First-principles data

| Compound | Symmetry | Case | Functional | Remark | Result |
|---|---|---|---|---|---|
| amorphous InGaZnO_x (In/Ga/Zn molar ratio 3/1/1) | - | O atom (bonded to 1 In and 2 Ga at 1.80 to 2.12 Å), pristine, quenched model 1 | HSE06 on r2SCAN geometries | such values missed their lab check; a learned potential made the glass | ¹⁷O NMR quadrupolar coupling parameter C_Q 6.02 MHz |
| the aqueous cleavage of the Si-N bond of Si(NH2)2F-NH2 (a cluster model of silicon nitride) by H3PO4 | - | 3 further explicit waters, etchant at 1 mol/L, associative path | r2SCAN-D4/SMD//B3LYP-D4 | this method missed its lab check | ΔG(separated reactants → reactant complex) at 25 °C -5.9 kJ/mol; first transition-state free energy referenced to the reactants at infinite separation (silicon–oxygen bond formation, 25 °C) 2.6 kJ/mol; Gibbs free energy at 25 °C of adduct intermediate Int1 referenced to the infinitely separated reactants -45.5 kJ/mol; free energy of the hydrogen-transfer transition state TS2 with respect to the isolated reactants at 25 °C -44.5 kJ/mol; ΔG of the second intermediate vs. separated reactants (adduct, 25 °C) -79.5 kJ/mol; ΔG(TS3, Si–O formation) vs. separated reactants at 25 °C -39.8 kJ/mol |
| SiBr₄ on clean Cu(111) | - | molecularly adsorbed at 1.14 per nm² | vdW-DF2 | the same calculation in r2SCAN+rVV10 missed its lab check; at best metastable, as a reacted form is lower in r2SCAN+rVV10 | adsorption energy E_ads (negative = exothermic) -0.46 eV |
| CH3CH adsorbed on Al/Rh-terminated RhAl(110) | - | - | rev-vdW-DF2 | this method missed its lab check | formation energy relative to CH₄(g) and H₂(g) 1.85 eV |
| amorphous InGaO_x (In/Ga = 3/1) | - | In atom (with a share of the trapped electrons; neighbours O at 2.06, 2.16, 2.27 and 2.47 Å; nearest metal In at 2.80 Å; 3.88 Å from the defect) at interstitial H (charge -1; as a hydroxyl; nearest metals In at 2.7 Å, In at 2.7 Å, In at 2.7 Å, In at 2.8 Å and In at 2.9 Å) | HSE06 on r2SCAN geometries | such values missed their lab check, which had only other elements; a learned potential made the glass; it may ionize in a larger cell; metals trap two of the electrons, and in HSE06 such forms are almost never as stable as charge +1 | nuclear quadrupole interaction constant C_Q(¹¹⁵In) -389 MHz; quadrupolar asymmetry 0.80 |
| interstitial H atom just below the stepped (321) surface of molybdenum | - | least strongly bound atom of the H adlayer (10.8 nm⁻², 6 per cell), lowest-energy site at a depth of up to 2.15 Å, other adatoms remaining on the surface | rev-vdW-DF2 | - | perpendicular height of hydrogen measured from the outermost atoms of the clean surface -0.72 angstrom; nearest-neighbor H–Mo distance 1.80 angstrom; H-to-nearest-H distance 2.17 angstrom; d(H–H) to the nearest other atom of the adlayer 2.17 angstrom; QTAIM charge of H -0.49 e |
| gas-phase ion-pair formation e⁻ + SiBr(NMe2) → SiBr⁺ + NMe2⁻ + e⁻ | - | - | ωB97M-V//ωB97X-D3(BJ) | not checked against measurements | thermochemical reaction threshold ΔE(0 K) 10.67 eV |
| alpha-quartz silicon dioxide | P3₂21, No. 154 | N–P complex (N_O–P_Si), charge +1, C1 symmetry, atom: the defect's P, with 3 O and 1 N as neighbours | r2SCAN | - | maximum eigenvalue of the atom's 3×3 on-site Hessian block (all other atoms frozen) 64.7 eV/Å²; second-largest eigenvalue of the single-atom Hessian (all other atoms frozen) 60.7 eV/Å²; lowest eigenvalue of the single-atom Hessian (all other atoms frozen) 53.9 eV/Å² |
| elementary step CHNH* + * → CNH* + H* on tetragonal WSi₂(112) with Si termination | - | - | RPBE//rev-vdW-DF2 | not checked against measurements; the surface itself rearranges | ΔrE for separately adsorbed species 0.11 eV |
| gaseous Co(MeCp)(C2H4)2 | - | - | PBE0-D3(BJ) | - | μ 1.04 D; energy of the highest-lying occupied molecular orbital -5.72 eV; calculated HOMO/LUMO gap, ΔEH-L 5.27 eV; zero-point correction 583.9 kJ/mol; S° at T = 298 K 434 J/(mol K); strongest infrared absorption peak, harmonic wavenumber 3141 cm⁻¹ |
| Li/Sc co-substituted ZnO in the layered hexagonal phase, kept flat, with cation-site fractions of 25% and 25%, respectively | - | σ = 0, single SQS configuration, Zn₂₄Li₁₂Sc₁₂O₄₈ | PBEsol | not checked against measurements | cell parameter a 3.488 angstrom; unit-cell parameter c 4.360 angstrom |
| interstitial O in an amorphous Al₂O₃ stack with Mo(110) electrodes on both sides and 6.2 extra O per nm² | - | 6.2 Å off the electrode's outermost plane at interface 1, located in a-Al₂O₃, 8.9×10¹³ per cm² | HSE06 | one site in one model | defect charge state q at the Fermi level of the electrode -2 e; number of electrons transferred from the defect to the electrode (Bader) -0.89; distance from the O atom to its nearest bonded neighbour, Al 1.74 angstrom; Bader charge on O -1.72 e |
| Aurivillius-phase SrBi2Ta2O9 | Cmc21 | In on Sr's site | r2SCAN | - | Bader charge on In for defect charge state q = +1 1.97 e; Bader charge on In for defect charge state q = -1 0.87 e |
| gas-phase reaction CH3CH2OH + SiF(OSiH3)3 → HF + Si(OSiH3)3(OCH2CH3) | - | second reactant: a molecular model of a fluoride; surface modeled: silica | ωB97M-V//ωB97X-D3(BJ) | not checked against measurements | activation enthalpy at 298 K relative to the separated reactants on the singlet surface 70.5 kJ/mol |
| GaAl₇N₈ | Cm, No. 8 | Zn interstitial (Znᵢ), ordered phase of the alloy, optimal growth conditions for incorporation, Zn chemical potential 0 eV relative to its elemental reference | r2SCAN with HSE06 band edges | a lower state may be missing; not checked against measurements | E_f(q = +2, EF = E_VBM) 0.54 eV; E_f(q = +1, EF = E_VBM) 4.56 eV; E_f(q = 0, EF = E_VBM) 8.12 eV; E_f(q = -1, EF = E_VBM) 13.58 eV; E_f(q = -2, EF = E_VBM) 18.43 eV; energy of defect formation with the Fermi level at the gap centre 5.77 eV |
| transition state of the gas-phase reaction Si(CH3)3(N(CH3)2) + Si(NH2)4 → Si(CH3)3(NH2) + Si(NH2)3(N(CH3)2) | - | singlet path, step 1 of 2; second reactant: a molecular model of an amino group; surface modeled: silicon nitride | ωB97X-D3(BJ) | - | Si-N distance (shorter bond that the reaction breaks) 1.80 Å; Si-N Mayer bond order (shorter bond that the reaction breaks) 1.02; Si-N distance (longer bond that the reaction breaks) 1.81 Å; Si-N Mayer bond order (longer bond that the reaction breaks) 0.84; Si–N bond length (shorter bond formed by the reaction) 2.41 angstrom; Si–N bond order (Mayer) for the shorter of the bonds formed in the reaction 0.28 |